Formula  Symmetry  Case  Functional  Result  observed
HP-Bi2O3  P31c  +1.6% biaxial strain in the (10-10) plane, other dimensions held  DFT (LDA)  calculated bandgap energy 1.35 eV  unstrained Bi2O3 (α): band gap 2.85 eV (indirect)
Ge6La2NiRh  Amm2, no. 38  -  MACE-MPA-0 (machine-learned potential)  compression modulus 97 GPa  -